Computed values

| Crystal | Symmetry | System | Method | Result |
|---|---|---|---|---|
| V2Ga | I4/mmm | on the lattice of V2Al | r2SCAN meta-GGA | out-of-plane (c-axis) ρλ product 45.02 10⁻¹⁶ Ω m² |
| intermetallic Ca$_{2}$Cu$_{3}$ | No. 164 | - | r2SCAN meta-GGA | out-of-plane (c-axis) ρλ product 23.02 10⁻¹⁶ Ω m² |
| ScSbS | P4/nmm | - | r2SCAN meta-GGA | out-of-plane (c-axis) ρλ product 215.2 10⁻¹⁶ Ω m² |
| intermetallic CoAgSn$_{4}$ | No. 123 | - | r2SCAN meta-GGA | out-of-plane (c-axis) ρλ product 11.93 10⁻¹⁶ Ω m² |
| strontium gold platinum silicide (SrAuPtSi$_{2}$) | No. 119 | - | r2SCAN meta-GGA | out-of-plane (c-axis) ρλ product 13.14 10⁻¹⁶ Ω m² |
| Ba2AuSi | R3m | - | DFT (PBEsol) | out-of-plane (c-axis) ρλ product 41.18 10⁻¹⁶ Ω m²; Poisson's ratio ν$_{H}$ in the Hill approximation 0.307 |
| C15 Co$_{2}$Zr | - | +1.6% strain along the [001] axis, no transverse cell relaxation | r2SCAN meta-GGA | out-of-plane (c-axis) ρλ product 8.230 10⁻¹⁶ Ω m²; strain-induced change in total energy 3.291 meV/atom; uniaxial stress (+ tensile, − compressive) 4.723 GPa |
| intermetallic Lu$_{2}$PtAl$_{3}$ | No. 166 | - | r2SCAN meta-GGA | out-of-plane (c-axis) ρλ product 10.90 10⁻¹⁶ Ω m² |